Calculated properties

DFT-LDA run on monoclinic In₄HfO₈ (#12) (remark: doubtful) finished: directionally averaged hole effective mass (harmonic mean) = 4.141 m0
r²SCAN run on In2GeS (I-42d) (remark: doubtful) finished: directionally averaged hole effective mass (harmonic mean) = 0.095 m0
GGA-PBEsol run on monoclinic BaPbTi₃O₈ (#8) finished: directionally averaged hole effective mass (harmonic mean) = 1.580 m0, VRH shear modulus G = 39.24 GPa, Hill Young's modulus EH = 102.9 GPa, max. Γ phonon freq. (computed cell) = 680.2 cm⁻¹, Poisson's ratio νH in the Hill approximation = 0.312, aggregate compressional wave velocity VP = 5.067 km s⁻¹
rVV10 run on monoclinic Ca₃Tl₃SeS₂Cl₃ (#8) finished: directionally averaged hole effective mass (harmonic mean) = 0.672 m0, VRH shear modulus G = 12.78 GPa, Hill Young's modulus EH = 33.22 GPa, max. Γ phonon freq. (computed cell) = 242.3 cm⁻¹, ΔH_mix relative to CaTlSeCl (R3m) and CaTlSCl (R3m) = -0.223 meV atom⁻¹, Poisson's ratio νH in the Hill approximation = 0.300
TASK run on rhombohedral ordered Mg₀.₂Cd₀.₂Zn₀.₆S (#160) finished: directionally averaged hole effective mass (harmonic mean) = 0.683 m0
DFT-LDA run on rhombohedral Ca₂AgO₆I (#146) (remark: doubtful) finished: directionally averaged hole effective mass (harmonic mean) = 3.985 m0
r²SCAN run on orthorhombic ScAl₂N₃ (#44) finished: directionally averaged hole effective mass (harmonic mean) = 2.146 m0
GGA-PBEsol run on tetragonal gallium orthoniobate (GaNbO₄) (#119) finished: directionally averaged hole effective mass (harmonic mean) = 1.248 m0, VRH shear modulus G = 48.02 GPa, Hill Young's modulus EH = 132.3 GPa, C11 = 328.9 GPa, C12 = 135.8 GPa
optB88-vdW run on trigonal ordered LiTaSe₀.₅S₁.₅ (#156) finished: directionally averaged hole effective mass (harmonic mean) = 0.625 m0
GGA-PBEsol run on KTlIn2F4 (Pm) finished: directionally averaged hole effective mass (harmonic mean) = 0.311 m0, VRH shear modulus G = 9.91 GPa, Hill Young's modulus EH = 25.82 GPa, max. Γ phonon freq. (computed cell) = 279.1 cm⁻¹, Poisson's ratio νH in the Hill approximation = 0.302, aggregate compressional wave velocity VP = 2.439 km s⁻¹
r²SCAN run on Ba3Mg2CdO6 (C2) (remark: doubtful) finished: directionally averaged hole effective mass (harmonic mean) = 5.553 m0
r2SCAN+D3(BJ)-ATM run on tetragonal strontium thioindate (SrIn₂S₄) (#97) finished: directionally averaged hole effective mass (harmonic mean) = 0.904 m0
GGA-PBEsol run on rhombohedral LuInB₂O₆ (#148) finished: directionally averaged hole effective mass (harmonic mean) = 1.473 m0, VRH shear modulus G = 69.05 GPa, Hill Young's modulus EH = 181.1 GPa, C11 = 304.2 GPa, C12 = 130.9 GPa
GGA-PBEsol run on monoclinic CsK₂Co₃Se₆ (#12) (remark: doubtful) finished: directionally averaged hole effective mass (harmonic mean) = 1.830 m0
r2SCAN-L run on rhombohedral ordered Ga₀.₃₇₅Al₀.₆₂₅As₀.₅P₀.₅ (#160) finished: directionally averaged hole effective mass (harmonic mean) = 0.288 m0
SCAN run on Ba4N2BrI (R-3m) finished: directionally averaged hole effective mass (harmonic mean) = 1.598 m0
PBEsol+D3 run on GaAlB2N4 (Amm2) finished: directionally averaged hole effective mass (harmonic mean) = 0.612 m0
r2SCAN+D3(BJ)-ATM run on monoclinic AsBi₃P₂ (#8) (remark: doubtful) finished: directionally averaged hole effective mass (harmonic mean) = 0.351 m0
r²SCAN run on trigonal MgCd₅S₃Se₃ (#156) finished: directionally averaged hole effective mass (harmonic mean) = 0.388 m0
DFT-LDA run on tetragonal Rb₂SBr₄ (#139) finished: directionally averaged hole effective mass (harmonic mean) = 3.640 m0, VRH shear modulus G = 8.89 GPa, Hill Young's modulus EH = 22.26 GPa, C11 = 27.47 GPa, C12 = 8.35 GPa
DFT-LDA run on orthorhombic SrCaMgAsP (#36) finished: directionally averaged hole effective mass (harmonic mean) = 0.329 m0
HLE16 run on orthorhombic Li₂SiSSe₂ (#36) finished: directionally averaged hole effective mass (harmonic mean) = 1.263 m0
TASK run on triclinic Ag₂HPS₄ (#1) (remark: doubtful) finished: directionally averaged hole effective mass (harmonic mean) = 1.232 m0
GGA-PBEsol run on tetragonal rubidium aluminate (RbAlO₂) (#122) finished: directionally averaged hole effective mass (harmonic mean) = 1.799 m0, VRH shear modulus G = 31.22 GPa, Hill Young's modulus EH = 82.03 GPa, C11 = 154.6 GPa, C12 = 22.79 GPa
vdW-DF3-opt2 run on rhombohedral Li₂HfWO₆ (#148) finished: directionally averaged hole effective mass (harmonic mean) = 1.817 m0
DFT-LDA run on cubic potassium germanium fluoride (K₂GeF₆) (#225) (remark: doubtful) finished: directionally averaged hole effective mass (harmonic mean) = 3.655 m0
r²SCAN run on trigonal AgScMnCl₆ (#149) finished: directionally averaged hole effective mass (harmonic mean) = 1.212 m0, maximum local spin moment = 4.554 Bohr magnetons
r²SCAN run on Sr4O2SBr2 (C2/m) (remark: doubtful) finished: directionally averaged hole effective mass (harmonic mean) = 1.265 m0
WC run on monoclinic Mg₅ZnSe₆ (#8) finished: directionally averaged hole effective mass (harmonic mean) = 0.473 m0, ΔH_mix relative to MgSe (R3m) and ZnSe (R3m) = 5.925 meV atom⁻¹
BLYP run on ZnCd3Al4As4O4 (P1) finished: directionally averaged hole effective mass (harmonic mean) = 0.602 m0
TASK run on tetragonal BaZnAsH (#129) finished: directionally averaged hole effective mass (harmonic mean) = 0.523 m0
DFT-LDA run on monoclinic NaAgGe₂H₆ (#6) finished: directionally averaged hole effective mass (harmonic mean) = 0.594 m0